First-principles data

Task: estimate the DFT (r2SCAN) result for Sr2Pd5As4 (Fmmm).
Answer: average atomic basin volume of strontium from Bader analysis 20.0 Å³, average atomic basin volume of palladium from Bader analysis 20.5 Å³ and average atomic basin volume of arsenic from Bader analysis 21.0 Å³

Task: estimate the r2SCAN+rVV10 result for orthorhombic potassium lead arsenide (K₅Pb₃As₃) (Pnma).
Answer: average atomic basin volume of potassium from Bader analysis 24.1 Å³, average atomic basin volume of lead from Bader analysis 39.9 Å³ and average atomic basin volume of arsenic from Bader analysis 46.6 Å³

Q: What does DFT (r2SCAN) give for tetragonal Sc-V-Ni compound Sc₂VNi₉ (P4/mmm)?
A: The average atomic basin volume of scandium from Bader analysis is 9.2 Å³, the average atomic basin volume of vanadium from Bader analysis is 9.1 Å³ and the average atomic basin volume of nickel from Bader analysis is 12.7 Å³.

Task: estimate the DFT (r2SCAN) result for monoclinic AgO₄P (C2/c).
Answer: average atomic basin volume of silver from Bader analysis 16.2 Å³, average atomic basin volume of phosphorus from Bader analysis 2.8 Å³ and average atomic basin volume of oxygen from Bader analysis 15.6 Å³